At the GGA-PBE level, tetragonal Cd2STe in P-4m2, No. 115 shows a calculated largest energy gap near the Fermi level of 0.470 eV and a calculated gap between the highest occupied and lowest unoccupied levels of 0.470 eV.

At the GGA-PBE level, orthorhombic Ti4Ta2MoWSi8 in Amm2, No. 38 (remark: doubtful: it includes the strain energy of another functional's geometry) shows an enthalpy of mixing ΔH_mix from the Pmm2 end members Ti2TaMoSi4 and Ti2TaWSi4 of -0.353 meV/atom.

At the HSE06@PBE level, a monoclinic Ga5P2As3(010) slab in Cm, No. 8 (d_slab = 3.9 Å) shows an ionization potential of 5.7 eV.

At the MACE-MPA-0 (machine-learned potential) level, a Ge atom occupying an Al lattice site (next to 3 As and 1 P) in trigonal Al2PAs in P3m1, No. 156 (1/18 substitution) shows an energy of substitution of 0.8 eV.